DFT results

## Fe5RhIr6 (Cmmm)
r²SCAN results
mean Bader charge (Fe): 0.79 e
mean Bader charge (Rh): -0.06 e
mean Bader charge (Ir): -0.65 e

## OsSr₃O₆ (P1̄, No. 2)
r²SCAN results
bulk over shear modulus: 3.72
longitudinal sound speed: 4.91 km/s
transverse sound speed: 2.18 km/s
mean sound speed: 2.47 km/s
Debye temperature: 299 K
minimum lattice thermal conductivity: 0.86 W/(m K)